{"compound": "a-SiO2 (4.1 OH/nm²)", "system": "Cl atom (in AlCl2; bonded to Al; accepting 2 H bonds from O) of the adsorbed product of the step O-H* + AlCl3 → O-AlCl2* + HCl, surface coverage 0.69 nm⁻²", "method": "PBEsol ΔSCF on r2SCAN+rVV10 geometries", "remark": "its lab check passed, but had no case like this; one small patch, and a learned potential made the glass; the surface is metastable, as it has a lower form; the product may have lower forms", "core-level Cl 2p3/2 binding energy (from the vacuum level of the adsorbate-free surface, calibrated to one measured line) [eV]": 205.47}